DFT results

[r2SCAN shifted to the HSE06 gap] rhombohedral LiZnAsO4 (R3): ordinary refractive index at 589 nm = 1.68, index of refraction for c-polarized light (589 nm) = 1.70
[r2SCAN+U] monoclinic Rb3CuPd2F9 (C2/m): convex hull distance ΔE_hull = 10 meV atom⁻¹, crystallographic density Dx = 5.13 g/cm3